First-principles data

tetragonal PbTiO3 in P4mm, +1.6% [001] uniaxial strain by PET-OMat-S (machine-learned potential) => lowest zone-center optical phonon frequency (negative if imaginary) 92.96 cm-1
CaGa2Al2 in Imm2, using the SrGa2Al2 cell parameters by PBEsol+D3(BJ) => near-Fermi-level density of states (DOS, window half-width ≈ 0.2 eV) 0.254 states/eV per atom